Calculated properties

BaCdFe4O8 in Imm2; PBE+U; a-axis length: 8.281 Å; b-axis length: 9.387 Å; lattice parameter c: 5.237 Å
HfSnSe2Te2 in Pm, biaxially strained by -2.4% in the (100) plane; r²SCAN+D3(BJ); d_max from Te to its first coordination shell: 2.931 Å; (100) out-of-plane strain: 1.625 %
BaFe2ZrO6 in P4/mmm; GGA-PBE; total magnetic moment per atom: 0.50 μB per atom
WMoO6 in P4/mmm; LDA; atomic volume: 13.5 A^3/atom
tetragonal WO3 in P4/nmm, at 8 gigapascals; GGA-PBEsol; H − H(P4/ncc): 34.27 meV atom⁻¹
Hf3Nb3SnSb in R3; GGA-PBEsol; atomic volume: 19.4 A^3/atom
MnFe5Ni6 in P4/mmm, biaxially strained by -2% in the (001) plane; GGA-PBEsol; theoretical E_gap: 0.00 eV
ScInN2 in P4/mmm; GGA-PBEsol; lowest optical-branch frequency at the BZ center (negative for an imaginary mode): 150.9 cm⁻¹
PdNiAgIn2 in P3m1, biaxially strained by -0.75% in the (0001) plane; MACE-MPA-0 (machine-learned potential); elastic strain energy: 1.153 meV atom⁻¹; average in-plane stress (tensile positive): -1.326 GPa
CdZnO2 in Pmc21; GGA-PBE; atomic volume: 14.6 A^3/atom
AgInSeTe in I212121, biaxially strained by -0.8% in the (001) plane; GGA-PBE; a-axis length: 6.300 Å; b-axis length: 6.377 Å; lattice parameter c: 12.65 Å; ρ: 5.609 g/cm3; mean nearest-neighbour (NN) spacing: 2.706 Å; shortest center-to-vertex distance in the Te coordination polyhedron: 2.791 Å
GaB3N2As2 in P3m1; PET-OMAD-S (machine-learned potential); atomic volume: 11.1 A^3/atom
Si2GeO6 in C222, at 5 GPa; r²SCAN; d_max from Si to its first coordination shell: 1.601 Å; relative change in volume ΔV/V0: -3.784 %
CuInO2 in P3m1, biaxially strained by -2.25% in the (0001) plane, cell otherwise fixed; LDA; DOS near EF (about ±0.2 eV): 0.402 states/eV per atom; ⟨vF⟩: 1.998 10⁵ m/s; elastic strain energy: 13.32 meV atom⁻¹; average in-plane stress (tensile positive): -7.521 GPa
NbTiSi2 in Cmmm; GGA-PBEsol; DOS near EF (about ±0.2 eV): 0.552 states/eV per atom
Cs3KRb2Cl3Br3 in Cmm2, biaxially strained by +3.6% in the (010) plane, cell otherwise fixed; GGA-PBE; mean nearest-neighbour (NN) spacing: 3.583 Å; shortest center-to-vertex distance in the Rb coordination polyhedron: 3.559 Å; d_max from Rb to its first coordination shell: 4.484 Å